Computed values

At the r²SCAN level, Y3CSb in P4/mbm shows a ⟨ε2^inter⟩ (800–2500 nm) of 21. At the r²SCAN level, Ti4CuZn in P4/mmm shows a ⟨ε2^inter⟩ (800–2500 nm) of 35. At the r²SCAN level, La2AlSn in Amm2 shows a ⟨ε2^inter⟩ (800–2500 nm) of 17. According to r²SCAN, VNi2Pt in I-4m2 has a ⟨ε2^inter⟩ (800–2500 nm) of 44. According to r²SCAN, Hf2AlN MAX phase in P63/mmc has a ⟨ε2^inter⟩ (800–2500 nm) of 22. According to r²SCAN, Ti4AgIn in Cmmm has a ⟨ε2^inter⟩ (800–2500 nm) of 41. According to r²SCAN, La3Rh2In3Ge in P-62m has a ⟨ε2^inter⟩ (800–2500 nm) of 33. According to r²SCAN, LaNiZn2Ga in P4/mmm has a ⟨ε2^inter⟩ (800–2500 nm) of 24.